First-principles data

| Formula | System | Theory | Remark | W_sep, cleavage plane in NiAl behind its interfacial layer [J/m²] |
|---|---|---|---|---|
| coincidence interface of NiAl(110) with Si-terminated 3C-SiC(111) | 10:14 supercell match, relative rotation 10.9°, with the strain (1.4% and -0.6%) applied to SiC | DFT-r2SCAN | not checked against measurements; an idealized interface | 3.46 |
| the coincidence interface of NiAl(110) with bcc Ta(110) | matched at 2:3 surface cells, rotated by 0°, Ta strained by 0.1% and 0.1% | DFT-r2SCAN | not checked against measurements; an idealized interface | 3.53 |